Relaxed structures from a DFT study of an ordered monolayer of the phosphonic acid C18H39O3P (R-PO(OH)2 → RPO3H* + ½ H2, R = octadecyl) on bare Pd(111)

They can include metastable forms, forms that only their symmetry keeps from distorting, and reference structures, such as a clean host or a free molecule. Many lattices were held, and may come from another functional. Learned potentials proposed many of the starting structures, and made any amorphous part.

A slab (18 C, 38 H, 3 O, 1 P and 16 Pd atoms), relaxed in rev-vdW-DF2 with the first 8 atoms held:
76
Lattice="-5.5019 0 0 0 -4.7647 0 0 0 54" pbc="T T F"
Pd -2.751 -3.176 1
Pd 0 -3.176 1
Pd -4.126 -0.794 1
Pd -1.375 -0.794 1
Pd -4.126 -3.97 3.246
Pd -1.375 -3.97 3.246
Pd -2.751 -1.588 3.246
Pd 0 -1.588 3.246
Pd -4.123 -2.4 5.477
Pd -1.367 -2.399 5.501
Pd -2.746 -0.029 5.496
Pd -0.01 -0.013 5.524
Pd -2.747 -3.207 7.729
Pd -4.114 -0.825 7.747
Pd -5.481 -3.221 7.764
Pd -1.4 -0.828 7.816
O -5.256 -3.033 9.886
O -1.534 -1.135 9.945
H -4.857 -4.476 10.337
P -0.261 -1.728 10.545
O -4.564 -0.677 10.497
H -4.086 -3.212 12.188
H -1.216 -2.994 12.304
C -0.484 -2.165 12.286
H -0.94 -1.314 12.822
C -4.645 -2.591 12.911
H -4.021 -1.693 13.077
H -2.916 -4.423 13.917
H -5.434 -4.262 14.036
C -4.782 -3.383 14.21
C -3.423 -3.859 14.727
H -2.778 -2.981 14.932
H -5.29 -2.775 14.984
H -1.613 -0.982 15.642
H -4.136 -0.854 15.765
C -3.499 -4.737 15.974
C -2.127 -0.44 16.462
H -1.494 -4.322 16.68
H -4.009 -4.183 16.787
H -0.289 -2.323 17.379
H -2.813 -2.226 17.477
C -2.191 -1.337 17.698
C -0.816 -1.787 18.194
H -0.196 -0.897 18.417
H -2.716 -0.8 18.513
H -4.472 -3.655 19.119
H -1.496 -3.578 19.205
C -0.88 -2.684 19.43
C -5.008 -3.126 19.932
H -4.395 -2.233 20.163
H -1.414 -2.151 20.242
H -3.165 -0.24 20.853
H -0.185 -0.158 20.933
C -5.073 -4.029 21.164
C -3.699 -4.472 21.666
H -3.084 -3.579 21.893
H -0.107 -3.501 21.977
H -1.856 -1.582 22.596
H -4.38 -1.5 22.673
C -3.765 -0.607 22.9
C -2.392 -1.048 23.407
H -1.778 -0.154 23.632
H -4.301 -0.074 23.711
H -0.558 -2.936 24.348
H -3.076 -2.836 24.417
C -2.46 -1.944 24.643
C -1.088 -2.387 25.152
H -0.469 -1.495 25.364
H -2.995 -1.409 25.453
H -4.729 -4.251 26.121
H -1.771 -4.159 26.188
C -1.155 -3.266 26.402
C -5.277 -3.696 26.901
H -4.663 -2.822 27.173
H -1.685 -2.717 27.203
H -5.348 -4.346 27.788

A slab (18 C, 38 H, 3 O, 1 P and 16 Pd atoms), relaxed in rev-vdW-DF2 with the first 8 atoms held:
76
Lattice="-5.5019 0 0 0 -4.7647 0 0 0 54" pbc="T T F"
Pd -2.751 -3.176 1
Pd 0 -3.176 1
Pd -4.126 -0.794 1
Pd -1.375 -0.794 1
Pd -4.126 -3.97 3.246
Pd -1.375 -3.97 3.246
Pd -2.751 -1.588 3.246
Pd 0 -1.588 3.246
Pd -4.116 -2.406 5.479
Pd -1.377 -2.396 5.537
Pd -5.494 -0.026 5.49
Pd -2.729 -0.024 5.494
Pd -5.441 -3.213 7.736
Pd -4.074 -0.835 7.731
Pd -2.701 -3.209 7.763
Pd -1.294 -0.84 7.827
O -3.127 -3.641 9.769
O -1.276 -0.706 10.004
P -2.013 -4.263 10.631
H -1.113 -2.22 10.635
O -0.958 -3.143 11.032
H -3.463 -0.911 11.8
H -4.222 -3.226 12.123
C -2.803 -0.09 12.138
H -2.033 -0.54 12.792
C -3.619 -3.779 12.865
H -2.936 -3.052 13.342
H -5.221 -0.351 13.417
H -0.473 -2.745 13.797
C -4.566 -4.37 13.91
C -5.425 -3.299 14.582
H -3.991 -0.164 14.675
H -1.586 -4.581 15.121
H -4.765 -2.559 15.075
H -2.299 -2.187 15.487
C -0.916 -3.846 15.607
C -1.754 -2.753 16.27
H -0.369 -4.412 16.389
H -3.434 -4.006 16.817
H -1.08 -2.019 16.753
H -4.115 -1.599 17.181
C -2.754 -3.278 17.3
C -3.579 -2.174 17.963
H -2.211 -3.846 18.081
H -5.272 -3.415 18.496
H -2.899 -1.451 18.452
H -0.44 -1.009 18.87
C -4.588 -2.694 18.986
C -5.409 -1.588 19.651
H -4.053 -3.272 19.766
H -4.725 -0.87 20.143
H -1.596 -2.834 20.184
H -2.29 -0.439 20.56
C -0.917 -2.11 20.673
C -1.745 -1.01 21.339
H -0.38 -2.683 21.456
H -1.067 -0.282 21.825
H -3.414 -2.277 21.882
H -4.152 -4.67 22.281
C -2.74 -1.545 22.369
C -3.579 -0.463 23.049
H -2.189 -2.116 23.142
H -2.91 -4.484 23.522
H -5.191 -1.788 23.615
H -0.495 -4.188 24.003
C -4.544 -1.027 24.093
C -5.424 -4.742 24.773
H -3.965 -1.569 24.867
H -4.787 -3.991 25.277
H -1.519 -1.341 25.27
H -2.37 -3.743 25.72
C -0.896 -0.586 25.783
C -1.793 -4.319 26.464
H -0.322 -1.141 26.549
H -1.199 -3.598 27.049
H -2.514 -0.031 27.148

A slab (18 C, 38 H, 3 O, 1 P and 16 Pd atoms), relaxed in rev-vdW-DF2 with the first 8 atoms held:
76
Lattice="2.7509 4.7647 0 -2.7509 4.7647 0 0 0 54" pbc="T T F"
Pd 0 1.589 1
Pd -1.375 3.971 1
Pd 1.376 3.971 1
Pd 0 6.354 1
Pd 0 3.177 3.246
Pd -1.375 5.559 3.246
Pd 1.376 5.559 3.246
Pd 0 7.942 3.246
Pd -1.372 2.376 5.489
Pd -0.002 4.745 5.529
Pd -1.365 7.153 5.502
Pd 0.007 9.515 5.502
Pd 0.026 1.569 7.714
Pd 0.022 6.343 7.745
Pd -1.339 3.954 7.81
Pd 1.388 3.964 7.82
O -1.509 3.573 9.887
O 1.441 4.123 9.936
H -0.124 1.665 10.459
P 0.055 8.979 10.628
O 0.383 0.994 10.977
H -0.404 7.147 11.994
H -0.64 3.018 12.232
C -0.022 8.158 12.23
H 1.958 3.893 12.844
C -1.422 3.3 12.955
H -1.135 4.292 13.349
H 0.87 6.091 13.696
H 0.589 1.607 13.866
C 1.3 7.035 14.086
C -0.07 1.977 14.673
H 0.612 7.372 14.887
H 0.389 2.918 15.037
H 2.157 4.792 15.452
H -0.838 4.985 15.585
C -0.111 0.958 15.814
C -1.486 5.386 16.388
H -0.764 1.338 16.623
H -0.994 6.317 16.733
H 0.709 8.223 17.204
H 0.472 3.621 17.305
C -1.54 4.387 17.544
C -0.164 4.037 18.111
H -2.178 4.793 18.352
H 0.343 4.966 18.442
H -0.728 2.122 18.947
H -0.961 7.041 19.037
C -0.219 3.05 19.276
C 1.157 2.697 19.842
H -0.852 3.468 20.083
H 1.667 3.625 20.17
H -2.164 5.55 20.683
H 0.356 5.698 20.767
C -1.65 6.477 21.01
C -0.275 6.121 21.574
H 0.47 2.135 21.817
H 0.238 7.048 21.901
H -0.845 4.209 22.414
H 1.674 4.36 22.511
C -0.335 5.137 22.742
C 1.039 4.784 23.313
H -0.97 5.56 23.545
H 1.549 5.712 23.64
H 0.464 2.876 24.156
H 0.232 7.788 24.261
C 0.975 3.803 24.485
C -0.405 8.214 25.06
H 0.339 4.229 25.285
H 0.105 9.141 25.389
H -0.982 6.309 25.904
H 1.557 6.451 26.019
C -0.47 7.234 26.233
C 0.908 6.888 26.797
H 1.647 2.898 27.03
H -1.335 3.024 27.18
H 0.841 6.163 27.624
